Simulation summary

We ran DFT-r2SCAN on the barium bismuth niobate(102) surface [I4/mmm] (NbO₃-terminated, with Bi beneath) and found that its filled surface states above valence top is 0.44 eV, its empty surface states below conduction bottom is 1.16 eV and its tensile surface stress averaged over directions is 0.2 N/m.
We ran DFT-r2SCAN on the O₁₅S₂Sb₆(100) surface [Ccc2] (O-terminated, with O, S, SbO, O, O, O, Sb, Sb and O beneath) and found that its filled surface states above valence top is 0.45 eV, its empty surface states below conduction bottom is 0.21 eV and its tensile surface stress averaged over directions is -0.1 N/m.
When the scheelite-type calcium selenate(101) surface (Ca-terminated, with O beneath) is calculated with DFT-r2SCAN, the filled surface states above valence top is 0.24 eV and the tensile surface stress averaged over directions is 0.6 N/m.
When the C₆H₈Cl₂O₄Pb₂(001) surface [P2₁/c] (terminated by Cl (out of HOCl), with PbH (out of PbHCO), a half-occupied layer of H, HCl (out of HOCl), O (out of HOCl), a half-occupied layer of H, CO (out of PbHCO), C, C, C, C, PbHCO, 2 H, HOCl, HO (out of HOCl) and 2 H beneath) is calculated with r2SCAN+rVV10, the filled surface states above valence top is 0.94 eV, the empty surface states below conduction bottom is 0.62 eV and the tensile surface stress averaged over directions is 0.0 N/m.
When the CoF₅Sr(112̄) surface [C2/c] (F-terminated, with F, F and Sr beneath) is calculated with r2SCAN+U, the filled surface states above valence top is 0.69 eV, the empty surface states below conduction bottom is 0.15 eV and the tensile surface stress averaged over directions is 0.6 N/m.
When the CrS₃Y(121) surface [Pnma] (terminated by S (out of 3 S), with 2 S (out of 3 S) and S beneath) is calculated with DFT-r2SCAN, the filled surface states above valence top is 0.42 eV, the empty surface states below conduction bottom is 0.17 eV and the tensile surface stress averaged over directions is 1.2 N/m.
We ran r2SCAN+U on the (010) surface of BiCo2BP2O10 [P21/m] (ending in half a plane of O over half a plane of O, P, Co, O, O, BiBO2, O, O, Co, P and 2 O) and found that its filled surface states above valence top is 0.45 eV, its empty surface states below conduction bottom is 0.27 eV and its tensile surface stress averaged over directions is 1.2 N/m.
We ran DFT-r2SCAN on the ClHoO₃Te(101) surface [Pnma] (O-terminated, with Te and Cl beneath) (remark: 4f levels left out) and found that its filled surface states above valence top is 0.71 eV and its tensile surface stress averaged over directions is 0.9 N/m.
When the (100) surface of BaC4O4 [I4/mcm] (ending in 2 O over 2 C) is calculated with DFT-r2SCAN, the filled surface states above valence top is 0.20 eV and the tensile surface stress averaged over directions is 0.0 N/m.
We ran r2SCAN+U on the (10-17) surface of ZnMnO3 [R-3] (ending in O over ZnO and Mn) and found that its filled surface states above valence top is 0.44 eV, its empty surface states below conduction bottom is 0.41 eV and its tensile surface stress averaged over directions is 1.4 N/m.
We ran DFT-r2SCAN on the Mg₄N₄Ti(2̄21) surface [P1̄] (terminated by MgN (out of Mg4N4Ti), with Mg3TiN3 (out of Mg4N4Ti) and Mg4N4Ti beneath) and found that its filled surface states above valence top is 0.63 eV, its empty surface states below conduction bottom is 0.66 eV and its tensile surface stress averaged over directions is -0.8 N/m.
When the (100) surface of NaSrBO3 [P21/c] (ending in O over O and NaSrB) is calculated with DFT-r2SCAN, the filled surface states above valence top is 0.27 eV, the empty surface states below conduction bottom is 0.24 eV and the tensile surface stress averaged over directions is 0.2 N/m.
When the gadolinium scandate(101̄0) surface [P6₃/mmc] (ScO₂-terminated, with Gd₂O₂ beneath) is calculated with DFT-r2SCAN, the filled surface states above valence top is 0.13 eV, the empty surface states below conduction bottom is 0.18 eV and the tensile surface stress averaged over directions is 1.4 N/m.
We ran r2SCAN+U+rVV10 on the vanadium tetrafluoride(201̄) surface [P2₁/c] (F-terminated, with F, F, V and F beneath) and found that its filled surface states above valence top is 1.14 eV and its tensile surface stress averaged over directions is -0.2 N/m.
When the Al₂BiSb(101) surface [I4̄2d] (terminated by a half-occupied layer of Al, with Bi beneath) is calculated with r2SCAN+rVV10, the filled surface states above valence top is 0.55 eV, the empty surface states below conduction bottom is 0.32 eV and the tensile surface stress averaged over directions is 0.6 N/m.
We ran r2SCAN+U on the (100) surface of Ca3MnFe2O8 [P21] (ending in half a plane of O over O) and found that its filled surface states above valence top is 0.56 eV, its empty surface states below conduction bottom is 0.38 eV and its tensile surface stress averaged over directions is 0.6 N/m.